We ran DFT-r2SCAN on the (010) facet of orthorhombic NbHf4C3N2 (Imm2) (thickness t = 6.8 Å) and found that its surface energy σ is 1.76 J m⁻². When the (10-10) facet of hexagonal MoP (P6_3/mmc) (thickness t = 11.0 Å) is calculated with DFT-PBE (remark: doubtful: it includes the strain energy of another functional's geometry), the surface energy σ is 1.39 J m⁻². When the (001) facet of monoclinic Ni3Pt (C2/m) (thickness t = 8.5 Å) is calculated with DFT-PBE, the surface energy σ is 1.77 J m⁻². When the (11-20) facet of trigonal GaIn2PAs2 (P3m1) (thickness t = 4.2 Å) is calculated with DFT-r2SCAN (remark: doubtful: it includes the strain energy of another functional's geometry), the surface energy σ is 0.46 J m⁻². We ran PET-OMat-S (machine-learned potential) on the (111) facet of cubic YB6 (Pm-3m) (thickness t = 11.7 Å) and found that its surface energy σ is 1.43 J m⁻². We ran vdW-DF-cx on the (11-20) facet of hexagonal CuAl (P-6m2) (thickness t = 12.4 Å) (remark: doubtful: it includes the strain energy of another functional's geometry) and found that its surface energy σ is 1.56 J m⁻². When the (010) surface of FeB4 (Pnnm) (5.3 Å film) is calculated with PET-OMat-S (machine-learned potential), the surface energy σ is 3.87 J m⁻². When the (11-20) facet of trigonal Nb2CN (P3m1) (thickness t = 9.8 Å) is calculated with DFT-PBEsol, the surface energy σ is 1.68 J m⁻². We ran SCAN on the (110) facet of tetragonal AlV (P4/mmm) (thickness t = 15.1 Å) (remark: doubtful: it includes the strain energy of another functional's geometry) and found that its surface energy σ is 1.99 J m⁻². Experiment gives TiO2 (rutile, P42/mnm) a mean surface energy of 2.2 J/m² (calorimetry). When the (100) facet of baddeleyite-type TiO2 (thickness t = 4.7 Å) is calculated with DFT-r2SCAN, the surface energy σ is 1.16 J m⁻². When the (010) surface of HfZrO4 (Pmmn) (7.1 Å film) is calculated with DFT-PBE (remark: doubtful: it includes the strain energy of another functional's geometry), the surface energy σ is 1.01 J m⁻². We ran DFT-PBEsol on the (010) surface of Li3AlGa2S3Se3 (Cm) (16.5 Å film) and found that its surface energy σ is 0.39 J m⁻².